First-principles data

- AuAg [P-6m2], (11-20) surface, 4.4 Å film: EAM (force field) surface energy 1.16 J/m2
- ordered CrAs₀.₅Sb₀.₅ [#31], (100) surface plane, 5.5 Å thick layer: PET-OMat-S (machine-learned potential) surface energy 1.12 J/m2
- ordered Sn₀.₅Ge₀.₅O₂ [#113], (100) surface plane, 9.3 Å thick layer: rigid-ion Morse (force field) surface energy 2.04 J/m2
- vacancy-ordered double perovskite Cs₂ZrI₆, (111) surface plane, 20.0 Å thick layer: PET-OMat-S (machine-learned potential) surface energy 0.02 J/m2
- ordered AlAs₀.₈Sb₀.₂ [#160], (112̄0) surface plane, 8.2 Å thick layer: LDA (remark: doubtful: it includes the strain energy of another functional's geometry) surface energy 0.80 J/m2
- L12 Ni₃Fe [#221], (111) surface plane, 8.1 Å thick layer: PW91 (remark: doubtful: it includes the strain energy of another functional's geometry) surface energy 1.96 J/m2
- Mg₂Sb₃ [#164], (112̄0) surface plane, 4.8 Å thick layer: PET-MAD-S 1.6 (machine-learned potential) surface energy 0.37 J/m2
- Fe₃PtPdNi [#38], (010) surface plane, 3.7 Å thick layer: EAM (force field) surface energy 2.08 J/m2
- BAl2As2Sb [Imm2], (100) surface, 5.8 Å film: TPSS (remark: doubtful: it includes the strain energy of another functional's geometry) surface energy 0.76 J/m2
- Pb5S4Te [C2/m], (100) surface, 12.4 Å film: PBE surface energy 0.32 J/m2
- InGaAs2 [Cm], (010) surface, 4.1 Å film: PBE (remark: doubtful: it includes the strain energy of another functional's geometry) surface energy 0.39 J/m2
- Ni [Fm-3m], (111) surface, 7.9 Å film: MEAM (force field) surface energy 1.60 J/m2; vs experiment: Ni (Fm-3m): mean surface energy = 2.28 J/m²
- PbSn [Pmma], (100) surface, 11.9 Å film: PBEsol surface energy 0.52 J/m2
- MnP-type PtSi, (100) surface plane, 11.3 Å thick layer: PBE surface energy 1.44 J/m2
- In3GaN4 [R3m], (11-20) surface, 5.2 Å film: PBEsol surface energy 1.48 J/m2
- HgZnBiBr [#156], (112̄0) surface plane, 4.7 Å thick layer: PBE surface energy 0.04 J/m2
- FeB [#62], (001) surface plane, 7.9 Å thick layer: PBEsol surface energy 3.30 J/m2
- ZrCuSiAs [#129], (100) surface plane, 9.1 Å thick layer: PBE (remark: doubtful: it includes the strain energy of another functional's geometry) surface energy 1.58 J/m2
- ordered CrP₀.₅As₀.₅ [#31], (100) surface plane, 6.2 Å thick layer: PET-OMat-S (machine-learned potential) surface energy 1.54 J/m2
- ScTiCN [#160], (112̄0) surface plane, 6.2 Å thick layer: PET-OMAD-S (machine-learned potential) surface energy 2.77 J/m2
- CrMnAs₂ [#26], (010) surface plane, 18.2 Å thick layer: SevenNet-l3i5 (machine-learned potential) surface energy 1.63 J/m2
- InGa2AsSb2 [P3m1], (11-20) surface, 4.3 Å film: PBE+D4 (remark: doubtful: it includes the strain energy of another functional's geometry) surface energy 0.57 J/m2
- TeSe [#123], (110) surface plane, 14.3 Å thick layer: PBEsol surface energy 0.24 J/m2
- γ-TiAl [#123], (101) surface plane, 11.5 Å thick layer: PET-MAD-S 1.6 (machine-learned potential) surface energy 1.87 J/m2
- Al₂O₃ [#160], (112̄0) surface plane, 10.6 Å thick layer: rigid-ion Morse (force field) surface energy 2.47 J/m2; vs experiment: Al2O3 (phase not stated): mean surface energy = 0.905 J/m² (face)
- orthorhombic WP, (001) surface plane, 9.3 Å thick layer: PET-OMat-S (machine-learned potential) surface energy 2.00 J/m2
- TaWN2 [P3m1], (11-20) surface, 4.6 Å film: MACE-MPA-0 (machine-learned potential) surface energy 1.27 J/m2
- Al₂Cu [#10], (001) surface plane, 13.1 Å thick layer: r2SCAN+rVV10 (remark: doubtful: it includes the strain energy of another functional's geometry) surface energy 1.19 J/m2
- WMo₆ [#12], (110) surface plane, 13.0 Å thick layer: EAM (force field) surface energy 2.43 J/m2
- face-centered cubic Rh, (110) surface plane, 10.7 Å thick layer: PET-OMAD-S (machine-learned potential) surface energy 2.64 J/m2
- ordered Mg₀.₅Zn₀.₅O [#156], (112̄0) surface plane, 6.6 Å thick layer: LDA (remark: doubtful: it includes the strain energy of another functional's geometry) surface energy 1.33 J/m2
- orthorhombic tridymite (SiO2) [C2221], (110) surface, 13.1 Å film: r2SCAN+D3(BJ) (remark: doubtful: it includes the strain energy of another functional's geometry) surface energy 1.95 J/m2; vs experiment: SiO2 (phase not stated): mean surface energy = 0.2577 J/m² (powder, filler surface in air, sum of dispersion and polar components, gravimetric wetting measurement)